First-principles data

Crystal  Symmetry  System  Functional  Remark  Result
Au7 Ga4 Y3  #2  neutral Au vacancy (next to 6 Au, 2 Ga and 4 Y), supercell size: 28 atoms  r²SCAN  doubtful: a label or description may not fit the structure that was computed  D(E) averaged from about 0.4 eV below to about 0.4 eV above E_F 0.434 states/eV per atom
Np1 Sb1 Te1  #129  -  PBEsol+SOC  -  D(E) averaged from about 0.4 eV below to about 0.4 eV above E_F 1.907 states/eV per atom; largest atomic spin magnetic moment 3.341 Bohr magnetons; largest magnitude of the atomic orbital moment μ_L 3.405 Bohr magnetons
Al5 Co1 Sc1  #123  Mn-on-Co substitution, 1 in every 4 substituted  optB88-vdW  -  D(E) averaged from about 0.4 eV below to about 0.4 eV above E_F 0.399 states/eV per atom
Ca4MnCoTa2O12  P-1  -  EV93  -  D(E) averaged from about 0.4 eV below to about 0.4 eV above E_F 0.193 states/eV per atom; degree of spin polarisation around E_F -32.51 %; largest atomic spin magnetic moment 2.915 Bohr magnetons
Al3 Au1 La2 Zn4  #115  neutral Al vacancy (5-fold site), supercell size: 30 atoms  r²SCAN+SOC  -  D(E) averaged from about 0.4 eV below to about 0.4 eV above E_F 0.490 states/eV per atom
Hf1 Pd9 Sc2  #123  neutral Pd vacancy (site 3 of 4), supercell size: 24 atoms  PBEsol  -  D(E) averaged from about 0.4 eV below to about 0.4 eV above E_F 0.477 states/eV per atom
Ca2Pd6As3  P31m  Cd substituting for Ca, 1 in 6  BEEF-vdW  -  D(E) averaged from about 0.4 eV below to about 0.4 eV above E_F 0.374 states/eV per atom
Cu3 Si1 Y2  #25  In-on-Si substitution, 1 in every 4 substituted  HSE06  -  D(E) averaged from about 0.4 eV below to about 0.4 eV above E_F 0.445 states/eV per atom
Hf6 N1 Zr2  #225  neutral Hf vacancy, supercell size: 36 atoms  PBEsol  -  D(E) averaged from about 0.4 eV below to about 0.4 eV above E_F 1.024 states/eV per atom
Mg7Sc7PSe13  R3  -  LDA  -  D(E) averaged from about 0.4 eV below to about 0.4 eV above E_F 0.517 states/eV per atom
C5 Hf2 Ti6  #8  neutral C vacancy (site 1 of 4), supercell size: 26 atoms  r²SCAN+SOC  -  D(E) averaged from about 0.4 eV below to about 0.4 eV above E_F 0.575 states/eV per atom
Cr3 Ga2 Mn1  #99  -  r²SCAN  -  D(E) averaged from about 0.4 eV below to about 0.4 eV above E_F 0.725 states/eV per atom
Ag4 Sc5 Tl1  #123  -  vdW-DF2  -  D(E) averaged from about 0.4 eV below to about 0.4 eV above E_F 1.181 states/eV per atom
Nb2Mo3S7Se3  Cm  -  HSEsol  -  D(E) averaged from about 0.4 eV below to about 0.4 eV above E_F 0.165 states/eV per atom
Co2 Hf1 Ni1 Si5  #156  Ga-on-Si substitution (site 5 of 5), 1 in every 20 substituted  HSE06  -  D(E) averaged from about 0.4 eV below to about 0.4 eV above E_F 0.292 states/eV per atom
Mg2NiAg  P4/mmm  Au substituting for Ag, 1 in 8  LDA  -  D(E) averaged from about 0.4 eV below to about 0.4 eV above E_F 0.413 states/eV per atom
C1 N1 Sn2 Zr4  #164  neutral Zr vacancy (next to 3 N), supercell size: 32 atoms  r²SCAN  -  D(E) averaged from about 0.4 eV below to about 0.4 eV above E_F 0.391 states/eV per atom
Ni2 Si3 Zr1  #12  -  r²SCAN  -  D(E) averaged from about 0.4 eV below to about 0.4 eV above E_F 0.363 states/eV per atom
Ba1 Rh4 Si4  #87  As-on-Si substitution, 1 in every 12 substituted  r²SCAN+SOC  -  D(E) averaged from about 0.4 eV below to about 0.4 eV above E_F 0.309 states/eV per atom
C6 Ti5 Zr1  #12  neutral C vacancy (site 1 of 2), supercell size: 36 atoms  HSE06  -  D(E) averaged from about 0.4 eV below to about 0.4 eV above E_F 0.148 states/eV per atom
anticotunnite Mg2Si  -  Ag-on-Mg substitution (12-fold site), 1 in every 16 substituted  PBEsol  -  D(E) averaged from about 0.4 eV below to about 0.4 eV above E_F 0.256 states/eV per atom
Fe1 Mn3 S6  #148  Ni-on-Mn substitution (site 1 of 2), 1 in every 9 substituted  r²SCAN  doubtful  D(E) averaged from about 0.4 eV below to about 0.4 eV above E_F 0.500 states/eV per atom; degree of spin polarisation around E_F 24.80 %; net spin magnetic moment per cell 37.73 Bohr magnetons; largest atomic spin magnetic moment 4.015 Bohr magnetons
Ca4 Se5 Y1  #87  P-on-Se substitution (next to 4 Ca and 2 Y), 1 in every 15 substituted  PBEsol  -  D(E) averaged from about 0.4 eV below to about 0.4 eV above E_F 0.187 states/eV per atom
W3VS4Te4  P3m1  Se substituting for Te (site 2 of 4), 1 in 16  PBEsol  -  D(E) averaged from about 0.4 eV below to about 0.4 eV above E_F 0.221 states/eV per atom; degree of spin polarisation around E_F -20.36 %; net spin magnetic moment per cell 3.641 Bohr magnetons; largest atomic spin magnetic moment 1.032 Bohr magnetons
C1 Mo6 N3 Ti2  #5  O-on-N substitution (next to 6 Mo), 1 in every 9 substituted  HSEsol  -  D(E) averaged from about 0.4 eV below to about 0.4 eV above E_F 0.360 states/eV per atom
Au3 Cr1  #139  neutral Cr vacancy, supercell size: 32 atoms  HSE06  -  D(E) averaged from about 0.4 eV below to about 0.4 eV above E_F 0.214 states/eV per atom; degree of spin polarisation around E_F -6.61 %; net spin magnetic moment per cell 4.558 Bohr magnetons; largest atomic spin magnetic moment 4.106 Bohr magnetons
Ir1 Si1 Ta1  #62  Sb-on-Si substitution, 1 in every 8 substituted  r²SCAN+SOC  -  D(E) averaged from about 0.4 eV below to about 0.4 eV above E_F 0.330 states/eV per atom
Hf1 S3 Te1 Zr1  #164  Br-on-S substitution (site 3 of 3), 1 in every 18 substituted  MS0  -  D(E) averaged from about 0.4 eV below to about 0.4 eV above E_F 0.277 states/eV per atom
Bi3 Ca5 O12  #189  neutral Ca vacancy (9-fold site), supercell size: 40 atoms  PBEsol  -  D(E) averaged from about 0.4 eV below to about 0.4 eV above E_F 0.031 states/eV per atom
Pt2 Sn3  #194  Sc-on-Sn substitution (10-fold site), 16.7% Sc-doped  HSE06  -  D(E) averaged from about 0.4 eV below to about 0.4 eV above E_F 0.233 states/eV per atom
coulsonite (FeV2O4)  -  Mn-on-vanadium substitution, 1 in every 8 substituted  HSE06  doubtful: the run may have ended in a false, metastable or unconverged electronic or spin state  D(E) averaged from about 0.4 eV below to about 0.4 eV above E_F 0.095 states/eV per atom; degree of spin polarisation around E_F 100 %; largest atomic spin magnetic moment 4.160 Bohr magnetons
Cu1 Mo1 Zr2  #225  neutral Mo vacancy, supercell size: 32 atoms  PBEsol  -  D(E) averaged from about 0.4 eV below to about 0.4 eV above E_F 0.770 states/eV per atom